With r²SCAN molecular dynamics, we obtain for a primary B recoil in BN (hexagonal BN structure, atom with 3 N neighbours, 192 atoms at 0 K, lattice from r2SCAN+rVV10, recoil direction [0.82 0.18 -1 0.92] (69° from a bond), passing 0.7 Å from the B atom 4.3 Å along the path) a greatest distance of the primary recoil atom from its original site for an initial kinetic energy of 24.8 eV of 3.18 Å, a greatest distance of the primary recoil atom from its original site for an initial kinetic energy of 29.7 eV of 3.52 Å, a greatest distance of the primary recoil atom from its original site for an initial kinetic energy of 32.6 eV of 3.79 Å and a greatest distance of the primary recoil atom from its original site for an initial kinetic energy of 35.7 eV of 5.91 Å.
With r²SCAN molecular dynamics, we obtain for a recoiling Sb atom in Sb2Te3 (tetradymite structure, bonded to 6 Te, 140-atom cell at 0 K, at r2SCAN+rVV10's lattice, kicked about 3° off [11-20], 43° from pointing at a bonded neighbour, on a line that passes 0.2 Å from the Sb atom 4.3 Å ahead) a greatest distance of the primary recoil atom from its original site for an initial kinetic energy of 6.91 eV of 2.22 Å, a greatest distance of the primary recoil atom from its original site for an initial kinetic energy of 7.57 eV of 2.70 Å and a greatest distance of the primary recoil atom from its original site for an initial kinetic energy of 8.29 eV of 2.72 Å.
With r²SCAN molecular dynamics, we obtain for a primary F recoil in AlF3 (α-AlF3 structure, PKA bonded to 2 Al, 176-atom cell, T = 0 K, PKA direction [0.7 0.3 -1 0.95], 28° off the closest bond direction, path passing 0.8 Å from the F atom 5.0 Å downstream) a greatest distance of the primary recoil atom from its original site for an initial kinetic energy of 35.7 eV of 4.01 Å, a greatest distance of the primary recoil atom from its original site for an initial kinetic energy of 39.1 eV of 4.24 Å and a greatest distance of the primary recoil atom from its original site for an initial kinetic energy of 42.8 eV of 4.41 Å.
Calculations on a primary Si recoil in SiO2 (α-quartz lattice, CN = 4 (O), N_atoms = 180, T = 0 K, angle of recoil to [0001] ≈ 3°, to an outward bond vector = 42°, impact parameter b = 0.9 Å for O at 4.3 Å along the recoil direction) with r²SCAN molecular dynamics yield a greatest distance of the primary recoil atom from its original site for an initial kinetic energy of 11.9 eV of 0.96 Å, a greatest distance of the primary recoil atom from its original site for an initial kinetic energy of 17.2 eV of 1.40 Å, a greatest distance of the primary recoil atom from its original site for an initial kinetic energy of 20.6 eV of 1.86 Å, a greatest distance of the primary recoil atom from its original site for an initial kinetic energy of 24.8 eV of 2.95 Å, a greatest distance of the primary recoil atom from its original site for an initial kinetic energy of 29.7 eV of 3.41 Å and a greatest distance of the primary recoil atom from its original site for an initial kinetic energy of 35.7 eV of 3.85 Å.